Simulation summary

At the BLYP level, the (010) facet of InSb2Se (P-1) (14.0 Å film) (remark: doubtful: it includes the strain energy of another functional's geometry) shows a surface energy of -0.26 J/m2.
At the WC level, the (100) surface of Fe3Ir (Pmmn) (8.0 Å film) (remark: doubtful: it includes the strain energy of another functional's geometry) shows a surface energy of 2.76 J/m2.